Relaxed structures from a DFT study of these cases:
- an As vacancy with added F near the interface of Al2O3 on As-terminated In0.5Ga0.5As(001)
- an As vacancy near the interface of Al2O3 on As-terminated In0.5Ga0.5As(001)

They can include metastable forms and reference structures, such as a clean host or a free molecule. Learned potentials proposed many of the starting structures, and made any amorphous part.

A periodic cell (Al58As55FGa24H4In24O81), relaxed in r2SCAN:
247
Lattice="11.849 0 0 0 11.7451 0 -0.5169 -0.4714 31.2563" pbc="T T T"
As 0.928 0.744 0.239
As 7.936 2.083 0.224
As 4.145 4.732 0.23
As 8.118 7.754 0.261
As 10.662 4.876 0.423
H 5.257 5.754 0.41
As 0.683 6.542 0.518
As 3.478 9.371 0.64
As 9.605 9.716 0.636
In 11.815 2.782 1.565
In 5.803 8.741 1.562
Ga 2.661 11.487 1.612
Ga 8.531 0.025 1.744
In 5.736 2.957 1.696
Ga 2.634 5.746 1.922
Ga 9.012 5.967 1.878
In 11.696 8.646 1.904
As 4.119 1.323 3.024
As 10.094 1.412 3.109
As 7.401 4.437 3.124
As 4.202 7.216 3.197
As 7.267 10.196 3.214
As 1.429 4.137 3.306
As 1.414 10.159 3.321
As 10.146 7.313 3.531
Ga 8.707 2.853 4.587
In 5.676 -0.058 4.652
Ga 2.862 2.747 4.685
In 5.734 5.743 4.705
Ga 2.828 8.663 4.691
In 11.607 11.657 4.674
In 11.736 5.669 4.788
Ga 8.667 8.783 4.781
As 1.436 1.327 6.145
As 7.346 1.384 6.092
As 4.185 4.223 6.17
As 10.042 4.251 6.17
As 1.477 7.205 6.18
As 7.306 7.254 6.174
As 4.153 10.171 6.157
As 10.065 10.214 6.208
Ga 8.703 -0.058 7.614
In 11.691 2.809 7.626
Ga 2.818 5.718 7.613
Ga 8.696 5.778 7.61
In 11.693 8.69 7.619
Ga 2.784 11.61 7.627
In 5.782 2.793 7.653
In 5.743 8.723 7.669
As 4.168 1.316 9.105
As 10.079 1.36 9.098
As 1.433 4.297 9.094
As 7.342 4.318 9.096
As 4.158 7.183 9.082
As 10.072 7.234 9.084
As 1.435 10.156 9.105
As 7.379 10.202 9.094
Ga 2.796 2.805 10.538
Ga 8.72 2.855 10.531
Ga 2.8 8.643 10.531
In -0.154 -0.099 10.568
In 5.801 -0.109 10.599
In 5.725 5.742 10.602
In 11.661 5.763 10.559
Ga 8.739 8.733 10.57
As 1.425 1.397 12.027
As 7.368 1.441 12.043
As 10.083 4.263 12.024
As 1.389 7.246 12.024
As 7.344 7.244 12.011
As 4.252 10.038 11.964
As 4.142 4.231 12.063
As 10.116 10.2 12.061
Ga 2.896 -0.166 13.268
Ga 2.681 5.684 13.441
Ga 8.693 5.751 13.424
Ga 8.799 0.03 13.481
In 5.753 2.813 13.619
In -0.185 2.854 13.575
In -0.145 8.736 13.573
In 5.811 8.651 13.612
As 1.599 10.265 14.838
As 4.116 1.192 14.877
As 4.079 7.055 14.896
As 10.012 7.19 14.896
As 7.465 10.309 14.887
As 7.389 4.355 15.043
As 10.175 1.36 15.132
As 1.386 4.317 15.08
Ga 2.337 2.268 16.3
Ga 2.972 8.783 16.251
Ga 8.955 8.929 16.304
In 5.714 -0.21 16.436
In 0.357 0.141 16.54
Ga 8.753 2.888 16.502
In 5.628 5.663 16.511
In 11.568 5.832 16.497
As 6.696 7.944 17.457
As 0.853 8.035 17.465
As 4.311 3.376 17.597
As 4.762 9.489 17.834
As 10.895 9.709 17.849
H 8.45 0.332 17.861
As 7.365 1.388 17.883
As 10.038 4.498 18.238
F 1.919 0.068 18.746
H 1.191 7.773 18.921
Al 2.982 3.948 19.42
O 9.662 -0.291 19.75
Al 4.638 1.929 19.687
O 1.396 4.631 19.781
O 6.892 5.896 19.806
O 4.702 0.254 19.876
O 0.095 1.877 19.889
Al -0.143 3.674 19.856
Al 8.656 5.705 19.945
Al 6.939 7.841 19.869
Al 1.661 0.953 20.153
O 2.89 2.313 20.245
O 6.975 9.609 20.155
O 8.806 7.477 20.367
Al 10.471 1.007 20.48
Al 7.498 1.772 20.461
O 9.23 2.314 20.493
O 3.817 5.186 20.482
Al 8.368 10.65 20.515
O 5.98 2.756 20.599
Al 5.685 10.822 20.606
Al 5.471 5.758 20.843
O 7.171 0.124 21.03
Al 2.138 5.851 21.015
O 5.461 7.528 21.064
O 2.632 7.527 21.393
O 1.194 -0.072 21.457
O 11.188 3.792 21.598
O 8.767 4.947 21.575
O 0.381 6.374 21.59
Al 9.862 8.225 21.65
O -0.294 8.882 21.848
O 9.143 9.844 21.878
Al 9.353 3.314 21.979
Al 4.142 8.339 21.987
O 4.708 10.087 21.97
O 10.532 0.72 22.266
O 7.702 2.479 22.412
Al 6.013 3.283 22.359
O 6.229 5.093 22.35
Al 1.082 7.834 22.393
Al 0.645 10.386 22.428
O 2.023 4.807 22.495
Al 0.212 4.963 22.616
O 4.337 2.761 22.662
Al 7.914 5.875 22.886
Al 2.741 3.316 22.979
O 9.27 7.153 22.971
O 1.929 9.37 23.054
Al 9.715 10.836 23.222
Al 11.418 1.855 23.315
O 1.217 2.524 23.352
Al 4.763 10.993 23.566
O 5.867 0.739 23.713
O 10.024 2.952 23.654
O 4.106 7.721 23.694
O 11.377 10.689 23.847
O 8.446 0.045 23.965
Al 7.437 1.519 23.952
O 3.51 0.521 24.141
O 1.235 7.259 24.09
O 7.074 7.033 24.198
O 6.223 3.1 24.271
O 8.316 4.84 24.346
O 11.443 5.125 24.299
O 6.105 10.007 24.345
Al 4.627 1.946 24.394
O 9.01 9.447 24.511
Al 8.783 7.719 24.601
Al 2.578 8.547 24.57
O 3.153 3.33 24.761
Al 5.387 7.168 24.764
O 3.747 9.963 24.846
Al 9.945 4.268 24.876
Al 7.679 10.479 24.932
O -0.043 1.382 24.992
Al 6.687 4.604 25.072
O 5.113 5.452 25.242
Al 1.478 2.394 25.277
Al 0.804 6.05 25.329
Al -0.149 -0.301 25.403
Al 3.003 -0.298 25.68
O 7.885 1.641 25.782
Al 3.618 4.635 25.887
O 9.551 6.975 25.94
O 1.34 10.731 25.941
O 2.462 5.89 25.969
Al 5.299 9.839 25.971
O 4.92 1.994 26.235
O 2.422 1.287 26.323
O 0.906 3.681 26.295
O 5.316 8.074 26.297
O 2.225 8.424 26.328
O 9.839 3.442 26.43
O 10.304 0.029 26.481
Al 9.501 1.649 26.587
O 7.088 10.259 26.574
Al 6.545 2.316 26.733
O 6.812 4.085 26.731
O 0.275 6.698 26.897
O 4.408 11.108 26.87
Al 10.569 7.539 27.232
O 11.132 9.238 27.262
Al 1.126 9.544 27.344
Al 3.486 2.034 27.544
O 3.497 3.853 27.503
Al 2.118 6.97 27.492
Al 1.075 3.655 28.026
Al 5.195 7.607 28.037
Al 10.61 10.81 27.99
Al 7.671 10.011 28.238
Al 9.675 3.696 28.282
Al 6.748 4.832 28.333
O 3.824 6.513 28.251
O 9.363 1.921 28.359
O 6.884 2.006 28.401
O 6.577 6.568 28.416
O 8.381 8.456 28.357
O 0.447 11.119 28.383
O 1.835 2.131 28.648
Al 4.738 11.21 28.635
O 11.32 4.098 28.715
O 1.654 5.298 28.728
O 1.756 8.436 28.669
O 9.031 11.103 28.71
O 8.454 4.9 28.751
O 10.322 6.756 28.832
O 4.689 9.146 28.768
O 4.445 1.329 28.895
Al 3.608 4.892 29.015
O 6.531 11.161 29.004
Al 8.422 6.854 29.09
Al 7.984 0.796 29.193
O 5.427 4.089 29.223
O 2.961 11.029 29.174
Al 1.537 0.45 29.354
Al -0.123 5.728 29.383
Al 3.05 9.268 29.582
Al 5.67 2.344 29.687
H 9.522 9.437 30.464

A periodic cell (Al58As55FGa24H4In24O81), relaxed in r2SCAN:
247
Lattice="11.849 0 0 0 11.7451 0 -0.5169 -0.4714 31.2563" pbc="T T T"
As 0.928 0.741 0.215
As 7.944 2.069 0.237
As 4.133 4.716 0.209
As 8.113 7.744 0.259
As 10.638 4.834 0.407
H 5.238 5.741 0.411
As 0.661 6.499 0.494
As 3.457 9.354 0.632
As 9.592 9.707 0.647
In 11.795 2.753 1.564
In 5.78 8.724 1.56
Ga 2.638 11.47 1.604
In 5.713 2.946 1.683
Ga 8.51 0.008 1.753
Ga 2.612 5.716 1.905
Ga 8.997 5.944 1.866
In 11.686 8.611 1.885
As 4.093 1.311 3.021
As 10.072 1.389 3.121
As 7.376 4.42 3.124
As 4.169 7.196 3.193
As 7.237 10.177 3.22
As 1.403 4.118 3.304
As 1.382 10.139 3.314
As 10.126 7.293 3.522
Ga 8.676 2.834 4.588
In 5.637 11.668 4.649
Ga 2.831 2.73 4.684
In 5.698 5.721 4.703
Ga 2.792 8.643 4.688
In 11.571 11.622 4.684
In 11.703 5.645 4.784
Ga 8.635 8.755 4.776
As 1.399 1.309 6.145
As 7.302 1.365 6.094
As 4.148 4.21 6.182
As 10.005 4.235 6.176
As 1.434 7.187 6.182
As 7.267 7.234 6.179
As 4.109 10.157 6.161
As 10.015 10.185 6.221
Ga 8.639 -0.086 7.621
In 11.65 2.785 7.626
Ga 2.771 5.706 7.62
Ga 8.652 5.757 7.617
In 11.64 8.654 7.628
Ga 2.737 11.597 7.632
In 5.742 2.773 7.66
In 5.7 8.708 7.668
As 4.12 1.307 9.119
As 10.025 1.333 9.09
As 1.382 4.282 9.102
As 7.304 4.293 9.112
As 4.103 7.184 9.09
As 10.014 7.208 9.11
As 1.376 10.141 9.101
As 7.304 10.193 9.125
Ga 2.75 2.802 10.545
Ga 8.681 2.817 10.54
Ga 2.735 8.645 10.537
In 5.713 -0.126 10.645
In 11.611 -0.144 10.565
In 5.678 5.737 10.588
In 11.593 5.716 10.582
Ga 8.67 8.716 10.588
As 1.347 1.373 12.003
As 7.273 7.229 12.022
As 1.304 7.252 12.013
As 4.118 10.064 12.027
As 7.339 1.401 12.068
As 4.099 4.235 12.072
As 10.049 4.183 12.063
As 10.045 10.176 12.093
Ga 2.688 -0.183 13.346
Ga 8.627 5.691 13.392
Ga 2.653 5.751 13.399
Ga 8.757 0 13.555
In 11.603 2.705 13.623
In 5.769 2.837 13.599
In -0.205 8.729 13.611
In 5.722 8.662 13.6
As 4.083 1.181 14.843
As 9.933 7.122 14.848
As 3.971 7.13 14.911
As 7.37 10.277 14.917
As 1.286 4.354 15.011
As 1.364 10.341 15.002
As 7.309 4.419 15.073
As 10.156 1.263 15.27
Ga 3.034 2.997 16.018
Ga 8.714 8.718 16.301
Ga 2.814 8.831 16.289
In 5.624 -0.218 16.469
Ga 8.702 2.91 16.483
In 11.449 5.798 16.522
In 5.497 5.756 16.551
In -0.093 11.469 17.03
As 0.705 7.935 17.547
As 6.522 7.971 17.529
As 4.587 3.561 17.711
H 8.393 0.328 17.764
As 7.295 1.376 17.802
As 4.615 9.546 17.898
As 10.492 9.289 17.96
As 9.987 4.468 18.264
F 2.419 1.367 18.701
H 1.017 7.601 18.991
Al 1.091 0.547 19.369
Al 3.061 3.947 19.48
O 9.593 -0.236 19.709
O 1.434 4.649 19.717
O -0.054 1.903 19.782
Al -0.102 3.689 19.838
O 6.886 5.886 19.809
Al 6.926 7.845 19.918
Al 8.637 5.694 19.975
Al 7.441 1.75 20.241
O 6.952 9.626 20.164
O 4.591 0.346 20.296
O 8.752 7.47 20.405
Al 10.377 1.061 20.474
O 9.117 2.348 20.501
O 3.851 5.279 20.471
Al 8.349 10.668 20.507
O 6.067 2.806 20.717
Al 5.669 10.827 20.669
O 2.954 2.765 20.813
Al 4.492 1.915 20.861
Al 5.494 5.766 20.875
O 0.936 11.373 20.856
O 7.162 0.162 21.003
Al 2.157 5.86 21.009
O 5.493 7.532 21.109
O 2.639 7.543 21.389
O 11.213 3.782 21.575
O 8.778 4.951 21.605
O 0.408 6.357 21.579
Al 9.837 8.229 21.646
O -0.321 8.83 21.812
O 9.147 9.87 21.865
Al 9.356 3.306 22.009
Al 4.15 8.326 22.005
O 4.753 10.041 22.027
O 10.539 0.791 22.241
Al 0.617 10.366 22.214
O 6.26 5.129 22.401
Al 1.083 7.837 22.372
Al 6.201 3.33 22.481
O 2.064 4.815 22.502
O 7.806 2.529 22.624
O 4.507 2.578 22.621
Al 2.775 3.212 22.631
Al 0.255 4.943 22.608
Al 7.946 5.895 22.92
O 9.285 7.167 22.984
O 1.917 9.429 22.978
Al 9.745 10.841 23.213
Al 11.459 1.9 23.282
O 1.287 2.476 23.259
Al 4.814 10.97 23.598
O 10.115 3.012 23.668
O 4.102 7.725 23.708
O 11.439 10.737 23.735
O 5.931 0.706 23.835
O 8.499 0.033 24.002
Al 7.495 1.494 24.036
O 3.549 0.51 24.112
O 1.241 7.323 24.079
O 7.099 7.05 24.234
O 6.197 3.142 24.348
O -0.364 5.165 24.289
Al 4.656 1.941 24.441
O 8.345 4.863 24.383
O 6.148 9.957 24.36
Al 2.572 8.597 24.534
O 9.069 9.447 24.516
O 3.248 3.301 24.622
Al 8.815 7.722 24.62
Al 5.396 7.188 24.775
O 3.777 9.968 24.843
O 0.029 1.405 24.944
Al 9.993 4.306 24.889
Al 7.718 10.457 24.939
Al 6.714 4.647 25.119
Al 1.58 2.409 25.168
Al -0.096 -0.277 25.321
O 5.136 5.477 25.258
Al 0.847 6.084 25.298
Al 3.032 -0.293 25.664
O 7.934 1.658 25.824
Al 3.622 4.613 25.797
O 2.502 5.905 25.928
O 9.588 6.97 25.95
O 1.366 10.736 25.905
Al 5.333 9.836 25.988
O 0.999 3.68 26.222
O 2.476 1.304 26.277
O 4.962 1.974 26.271
O 5.339 8.082 26.318
O 2.249 8.441 26.302
O 10.373 0.053 26.442
O 9.89 3.463 26.439
Al 9.564 1.67 26.592
O 7.124 10.259 26.581
Al 6.582 2.339 26.755
O 6.847 4.104 26.765
O 0.32 6.699 26.888
O 4.428 11.102 26.873
Al 10.615 7.542 27.228
O 11.164 9.242 27.245
Al 1.155 9.554 27.32
O 3.526 3.858 27.45
Al 3.52 2.036 27.527
Al 2.17 6.985 27.455
Al 10.655 10.827 27.949
Al 1.122 3.653 27.96
Al 5.227 7.615 28.052
O 3.852 6.527 28.249
Al 7.712 10.022 28.241
Al 9.713 3.712 28.291
O 9.408 1.934 28.364
O 6.922 2.031 28.426
Al 6.775 4.843 28.362
O 6.609 6.579 28.434
O 8.415 8.465 28.372
O 0.491 11.12 28.362
O 1.868 2.13 28.613
O 1.792 8.444 28.645
Al 4.77 11.217 28.638
O 11.373 4.103 28.679
O 1.7 5.29 28.695
O 9.076 11.121 28.68
O 8.487 4.914 28.766
O 10.365 6.759 28.824
O 4.722 9.156 28.787
O 4.471 1.334 28.896
Al 3.628 4.891 28.97
O 6.57 11.175 29.001
Al 8.46 6.86 29.091
Al 8.025 0.809 29.19
O 5.436 4.096 29.226
O 2.994 11.038 29.185
Al 1.568 0.457 29.337
Al -0.06 5.732 29.335
Al 3.071 9.275 29.576
Al 5.686 2.349 29.693
H 9.491 9.453 30.474

A periodic cell (Al58As55FGa24H4In24O81, charge +2), relaxed in HSE06:
247
Lattice="11.849 0 0 0 11.7451 0 -0.5169 -0.4714 31.2563" pbc="T T T"
As 0.904 0.731 0.237
As 4.166 4.742 0.236
As 7.963 2.074 0.254
As 8.118 7.763 0.277
As 10.678 4.889 0.421
H 5.273 5.772 0.4
As 0.691 6.548 0.521
As 3.455 9.354 0.658
As 9.599 9.711 0.652
In 11.82 2.788 1.548
In 5.798 8.757 1.546
Ga 2.659 11.498 1.597
In 5.734 2.967 1.691
Ga 8.532 0.027 1.753
Ga 2.643 5.764 1.913
Ga 9.017 5.975 1.873
In 11.703 8.658 1.888
As 4.116 1.341 3.012
As 10.101 1.426 3.1
As 7.4 4.445 3.111
As 4.208 7.239 3.185
As 7.253 10.206 3.206
As 1.423 4.154 3.287
As 1.406 10.176 3.308
As 10.154 7.33 3.518
In 5.668 -0.038 4.629
Ga 8.711 2.871 4.567
Ga 2.86 2.774 4.662
In 5.736 5.763 4.678
Ga 2.825 8.686 4.669
In 11.603 11.672 4.654
In 11.736 5.686 4.76
Ga 8.663 8.802 4.756
As 1.424 1.356 6.119
As 7.33 1.409 6.07
As 4.144 10.205 6.142
As 4.182 4.262 6.153
As 10.04 4.282 6.153
As 1.462 7.233 6.157
As 7.295 7.279 6.154
As 10.052 10.24 6.192
Ga 2.772 -0.089 7.593
Ga 8.679 -0.029 7.584
In 5.782 2.835 7.614
In 11.689 2.84 7.584
Ga 2.813 5.764 7.582
Ga 8.69 5.813 7.577
In 11.678 8.715 7.579
In 5.738 8.758 7.629
As 4.158 1.377 9.075
As 10.068 1.399 9.059
As 1.417 4.342 9.062
As 7.334 4.357 9.076
As 4.148 7.242 9.064
As 10.056 7.276 9.065
As 1.409 10.2 9.065
As 7.346 10.241 9.085
In 11.651 -0.081 10.507
Ga 2.804 2.885 10.491
Ga 8.725 2.895 10.486
In 11.634 5.788 10.508
Ga 2.781 8.719 10.484
Ga 8.712 8.769 10.538
In 5.755 -0.061 10.557
In 5.726 5.803 10.551
As 1.388 1.452 11.94
As 7.358 1.475 11.993
As 4.148 4.311 12.047
As 10.081 4.293 12.013
As 1.352 7.307 11.956
As 7.318 7.295 11.999
As 4.187 10.135 11.969
As 10.1 10.233 12.049
Ga 2.793 -0.058 13.234
Ga 8.744 0.043 13.431
Ga 2.705 5.836 13.358
Ga 8.676 5.782 13.381
In -0.164 2.854 13.505
In 5.822 2.908 13.542
In -0.163 8.748 13.528
In 5.776 8.741 13.547
As 4.153 1.254 14.802
As 4.029 7.228 14.873
As 9.991 7.207 14.873
As 1.529 10.347 14.864
As 7.415 10.353 14.885
As 1.315 4.46 14.977
As 7.353 4.477 15.043
As 10.095 1.477 15.092
Ga 3.089 3.101 15.903
Ga 8.763 8.822 16.288
Ga 2.912 8.894 16.309
In 11.473 11.355 16.307
In 5.692 -0.134 16.434
Ga 8.69 3.016 16.534
In 5.563 5.848 16.466
In 11.499 5.874 16.537
As 0.786 8.037 17.508
As 6.61 8.028 17.522
As 4.621 3.645 17.629
H 8.463 0.397 17.778
As 7.344 1.423 17.83
As 10.67 9.505 17.932
As 4.733 9.623 17.885
As 10.034 4.503 18.266
F 1.779 0.33 18.439
H 1.093 7.781 18.967
Al 3.042 3.922 19.364
O 1.437 4.605 19.734
O 9.62 -0.275 19.752
O 6.899 5.881 19.808
O 0.033 1.884 19.851
Al -0.121 3.677 19.875
Al 6.935 7.816 19.927
Al 1.578 0.923 19.996
Al 8.651 5.687 19.993
O 2.802 2.317 20.214
O 6.967 9.582 20.216
O 4.524 0.245 20.324
Al 7.46 1.732 20.301
O 8.8 7.46 20.389
Al 10.43 1.022 20.497
O 9.156 2.312 20.514
O 3.841 5.099 20.515
Al 8.353 10.647 20.541
O 6.007 2.721 20.704
Al 5.658 10.766 20.686
Al 4.43 1.849 20.788
Al 5.482 5.714 20.852
O 7.141 0.127 20.984
Al 2.153 5.779 21.029
O 5.456 7.478 21.073
O 1.152 -0.183 21.25
O 2.654 7.456 21.399
O 11.192 3.778 21.599
O 8.761 4.925 21.61
O 0.405 6.328 21.579
Al 9.853 8.2 21.676
O -0.295 8.832 21.832
O 9.157 9.832 21.883
Al 9.34 3.282 22.021
Al 4.148 8.268 22.029
O 4.753 9.979 22.052
O 10.545 0.751 22.269
O 4.282 2.639 22.449
Al 6.106 3.284 22.448
O 6.232 5.079 22.371
Al 1.099 7.799 22.374
Al 0.652 10.354 22.357
O 2.005 4.738 22.505
O 7.75 2.503 22.579
Al 0.196 4.949 22.635
Al 7.909 5.85 22.931
Al 2.73 3.27 23.015
O 9.268 7.125 22.987
O 1.94 9.347 23.014
Al 9.722 10.768 23.262
Al 11.414 1.844 23.355
O 1.249 2.436 23.401
Al 4.78 10.933 23.61
O 5.871 0.729 23.712
O 10.075 2.979 23.68
O 4.105 7.671 23.728
O 11.408 10.682 23.808
O 8.463 -0.013 24
Al 7.462 1.445 23.988
O 1.239 7.249 24.072
O 3.54 0.472 24.164
O 7.079 7.024 24.216
O 6.075 3.115 24.281
O -0.4 5.126 24.32
O 8.286 4.806 24.387
O 6.128 10.004 24.405
Al 4.644 1.871 24.513
O 9.037 9.407 24.524
Al 8.792 7.679 24.624
Al 2.576 8.524 24.566
O 3.273 3.276 24.721
Al 5.394 7.146 24.802
Al 9.945 4.273 24.914
O 3.758 9.919 24.865
O -0.062 1.34 25.023
Al 7.711 10.43 24.989
Al 6.661 4.565 25.121
Al 1.471 2.31 25.307
O 5.118 5.445 25.293
Al 0.804 6.073 25.328
Al -0.15 -0.352 25.404
Al 3.017 -0.356 25.708
O 7.886 1.631 25.786
Al 3.618 4.603 25.899
O 9.574 6.928 25.943
O 1.344 10.693 25.939
O 2.451 5.847 25.957
Al 5.322 9.804 26.022
O 2.463 1.246 26.323
O 4.956 1.913 26.3
O 0.959 3.616 26.3
O 5.334 8.047 26.331
O 2.21 8.382 26.315
O 9.848 3.414 26.447
O 10.296 -0.018 26.479
Al 9.519 1.622 26.598
O 7.115 10.213 26.618
Al 6.568 2.271 26.795
O 6.806 4.035 26.765
O 0.281 6.674 26.907
O 4.414 11.059 26.898
Al 10.567 7.505 27.255
O 11.134 9.205 27.264
Al 1.124 9.501 27.348
O 3.515 3.808 27.502
Al 2.123 6.934 27.494
Al 3.492 1.989 27.588
Al 1.094 3.613 28.033
Al 10.62 10.775 27.997
Al 5.198 7.567 28.067
O 3.825 6.471 28.246
Al 9.685 3.66 28.305
Al 7.694 9.964 28.282
O 9.377 1.883 28.362
O 6.909 1.96 28.448
Al 6.752 4.797 28.366
O 6.581 6.532 28.448
O 8.413 8.409 28.364
O 0.458 11.079 28.379
O 1.856 2.084 28.649
O 11.337 4.05 28.716
O 1.665 5.249 28.732
O 1.773 8.402 28.661
O 9.05 11.065 28.735
Al 4.752 11.167 28.669
O 8.458 4.862 28.767
O 10.33 6.706 28.841
O 4.695 9.106 28.795
O 4.462 1.285 28.931
Al 3.609 4.854 29.018
O 6.548 11.113 29.037
Al 8.435 6.816 29.115
Al 8.005 0.75 29.23
O 5.432 4.041 29.24
O 2.97 10.995 29.189
Al 1.542 0.407 29.366
Al -0.119 5.679 29.396
Al 3.049 9.235 29.594
Al 5.682 2.304 29.72
H 9.499 9.446 30.479

A periodic cell (Al58As55FGa24H4In24O81, charge +1, net moment 1 μB), relaxed in HSE06:
247
Lattice="11.849 0 0 0 11.7451 0 -0.5169 -0.4714 31.2563" pbc="T T T"
As 0.911 0.744 0.234
As 7.956 2.078 0.241
As 4.167 4.748 0.23
As 8.118 7.768 0.273
As 10.685 4.9 0.417
H 5.273 5.779 0.388
As 0.696 6.561 0.514
As 9.599 9.718 0.649
As 3.457 9.365 0.654
In -0.025 2.798 1.551
In 5.796 8.763 1.553
Ga 2.661 11.507 1.6
In 5.735 2.978 1.694
Ga 8.533 0.036 1.753
Ga 2.646 5.773 1.911
Ga 9.019 5.984 1.871
In 11.703 8.667 1.891
As 4.118 1.35 3.015
As 10.102 1.436 3.1
As 7.402 4.456 3.112
As 4.208 7.245 3.189
As 7.254 10.216 3.206
As 1.425 4.168 3.288
As 1.407 10.187 3.31
As 10.155 7.338 3.518
In 5.671 -0.027 4.639
Ga 8.711 2.881 4.575
In 11.606 -0.06 4.663
Ga 2.86 2.786 4.67
In 5.738 5.773 4.688
Ga 2.825 8.697 4.678
In 11.738 5.698 4.771
Ga 8.665 8.811 4.763
As 1.423 1.373 6.126
As 7.331 1.422 6.077
As 4.145 10.217 6.149
As 4.182 4.272 6.16
As 10.04 4.292 6.159
As 1.462 7.246 6.166
As 7.295 7.292 6.161
As 10.053 10.252 6.196
Ga 2.774 -0.072 7.606
Ga 8.682 -0.017 7.598
In 5.78 2.845 7.632
In 11.687 2.854 7.606
Ga 2.811 5.775 7.599
Ga 8.688 5.823 7.591
In 11.679 8.732 7.596
In 5.736 8.769 7.646
As 4.157 1.389 9.09
As 10.066 1.41 9.075
As 1.417 4.354 9.077
As 7.331 4.369 9.087
As 4.145 7.255 9.075
As 10.055 7.288 9.072
As 1.407 10.224 9.072
As 7.345 10.257 9.093
In 11.661 -0.055 10.537
Ga 2.8 2.894 10.521
Ga 8.716 2.904 10.511
In 11.637 5.808 10.532
Ga 2.777 8.741 10.5
In 5.763 -0.044 10.584
In 5.713 5.805 10.572
Ga 8.71 8.782 10.551
As 1.394 1.465 11.976
As 7.339 1.506 12.024
As 10.083 4.304 12.021
As 1.354 7.333 11.968
As 7.312 7.305 12
As 4.19 10.148 11.98
As 4.137 4.324 12.07
As 10.097 10.25 12.055
Ga 2.834 -0.03 13.281
Ga 8.74 0.064 13.439
Ga 2.678 5.839 13.393
Ga 8.668 5.791 13.388
In -0.136 2.913 13.546
In -0.17 8.764 13.545
In 5.763 2.906 13.61
In 5.77 8.742 13.563
As 4.09 1.316 14.878
As 4.03 7.231 14.893
As 9.973 7.228 14.877
As 1.542 10.347 14.867
As 7.41 10.363 14.884
As 1.366 4.468 15.016
As 7.342 4.49 15.045
As 10.106 1.492 15.082
Ga 2.712 2.813 16.305
Ga 8.756 8.843 16.299
Ga 2.906 8.89 16.335
In 11.526 11.408 16.322
In 5.649 -0.135 16.395
Ga 8.693 3.025 16.518
In 5.523 5.806 16.498
In 11.507 5.859 16.484
As 0.768 8.032 17.495
As 6.606 8.015 17.515
As 4.618 3.606 17.636
H 8.461 0.382 17.728
As 7.341 1.408 17.779
As 10.678 9.53 17.917
As 4.748 9.629 17.898
As 10.044 4.504 18.25
F 1.796 0.187 18.534
H 1.07 7.769 18.955
Al 3.041 3.905 19.343
O 9.605 -0.283 19.742
O 1.439 4.6 19.736
O 0.031 1.857 19.849
Al -0.11 3.656 19.847
O 6.91 5.87 19.811
Al 6.937 7.8 19.915
Al 1.585 0.907 20.029
Al 8.665 5.677 19.98
Al 7.458 1.707 20.226
O 6.965 9.56 20.223
O 4.512 0.254 20.326
O 2.784 2.317 20.254
O 8.809 7.45 20.384
Al 10.419 1.009 20.485
O 9.144 2.294 20.508
O 3.836 5.087 20.527
Al 8.341 10.633 20.531
Al 5.637 10.75 20.638
O 6.039 2.709 20.703
Al 4.444 1.867 20.757
Al 5.484 5.693 20.839
O 7.127 0.118 20.947
Al 2.156 5.767 21.021
O 5.455 7.458 21.067
O 1.149 -0.159 21.317
O 2.65 7.448 21.396
O 11.199 3.752 21.581
O 8.777 4.915 21.602
O 0.401 6.319 21.578
Al 9.853 8.198 21.669
O -0.294 8.826 21.835
O 9.157 9.832 21.876
Al 9.341 3.267 22.009
Al 4.151 8.255 22.013
O 4.746 9.97 22.032
O 10.523 0.727 22.266
O 4.306 2.633 22.444
Al 6.129 3.27 22.441
O 6.244 5.068 22.367
Al 1.098 7.785 22.37
Al 0.653 10.341 22.373
O 2.005 4.734 22.506
O 7.771 2.509 22.611
Al 0.195 4.929 22.618
Al 7.919 5.838 22.916
Al 2.739 3.257 22.977
O 9.266 7.119 22.981
O 1.941 9.335 23.018
Al 9.73 10.793 23.234
Al 11.427 1.827 23.327
O 1.258 2.426 23.378
Al 4.783 10.927 23.587
O 5.879 0.72 23.717
O 10.095 2.966 23.666
O 4.107 7.667 23.72
O 11.404 10.672 23.813
O 8.466 -0.019 24.002
Al 7.468 1.438 23.992
O 3.544 0.468 24.15
O 1.242 7.242 24.071
O 7.081 7.003 24.22
O 6.075 3.114 24.283
O -0.398 5.118 24.308
O 8.299 4.799 24.379
O 6.127 9.988 24.387
Al 4.648 1.871 24.492
O 9.037 9.395 24.516
Al 8.794 7.671 24.616
Al 2.58 8.514 24.557
O 3.267 3.27 24.701
Al 5.395 7.142 24.793
Al 9.953 4.256 24.895
O 3.76 9.916 24.855
O -0.048 1.334 25.002
Al 7.711 10.414 24.97
Al 6.666 4.573 25.102
Al 1.482 2.311 25.281
O 5.115 5.442 25.285
Al 0.807 6.058 25.316
Al -0.146 -0.352 25.398
Al 3.019 -0.357 25.693
O 7.889 1.629 25.787
Al 3.618 4.594 25.879
O 9.572 6.929 25.943
O 1.347 10.693 25.938
O 2.455 5.842 25.951
Al 5.32 9.802 26.004
O 2.464 1.244 26.309
O 4.952 1.915 26.289
O 0.962 3.614 26.283
O 5.333 8.046 26.322
O 2.216 8.381 26.31
O 9.854 3.41 26.438
O 10.308 -0.011 26.479
Al 9.519 1.62 26.595
O 7.111 10.212 26.602
Al 6.565 2.28 26.778
O 6.81 4.043 26.751
O 0.285 6.668 26.896
O 4.415 11.058 26.887
Al 10.575 7.501 27.243
O 11.138 9.203 27.261
Al 1.128 9.5 27.342
O 3.513 3.807 27.489
Al 2.126 6.932 27.482
Al 3.493 1.988 27.571
Al 1.096 3.613 28.015
Al 10.622 10.775 27.991
Al 5.198 7.568 28.057
O 3.826 6.472 28.24
Al 9.686 3.663 28.292
Al 7.691 9.97 28.266
O 9.375 1.887 28.359
O 6.906 1.966 28.433
Al 6.753 4.8 28.353
O 6.581 6.534 28.441
O 8.405 8.416 28.365
O 0.459 11.075 28.38
O 1.855 2.084 28.636
O 11.339 4.052 28.703
O 1.667 5.247 28.723
O 1.775 8.401 28.655
O 9.048 11.069 28.721
Al 4.751 11.169 28.655
O 8.459 4.864 28.758
O 10.332 6.709 28.833
O 4.696 9.106 28.789
O 4.46 1.287 28.919
Al 3.61 4.852 29.005
O 6.547 11.119 29.022
Al 8.436 6.821 29.108
Al 8.002 0.756 29.217
O 5.431 4.044 29.226
O 2.971 10.996 29.18
Al 1.543 0.409 29.358
Al -0.118 5.678 29.389
Al 3.051 9.236 29.587
Al 5.681 2.306 29.706
H 9.498 9.453 30.476
